Computed values

Cl-terminated Si(111) (one Cl per top Si atom) with 6.9 Cl per nm² additionally adsorbed (simulation cell with a 1.15 nm² cross-section parallel to the surface) was studied in r2SCAN+rVV10 (remark: a rebuilt layer, which a real surface needn't reach; from a provisional projection), where its mean ICOHP per Cl–Si bond, added Cl with 1 Si neighbours equals -7.11 eV and its average Cl–Si ICOBI of added Cl atoms coordinated to 1 Si equals 0.87. Within r2SCAN+rVV10, (0001)-oriented α-quartz SiO2 taken from a bare surface of siloxane bridges to a loading of 7.0 adsorbed HCl per nm² (simulation cell with a 1.44 nm² cross-section parallel to the surface) (remark: a rebuilt layer, which a real surface needn't reach; from a provisional projection) is found to have a mean ICOHP per Cl–Si bond, added Cl with 1 Si neighbours of -7.55 eV and an average Cl–Si ICOBI of added Cl atoms coordinated to 1 Si of 0.83.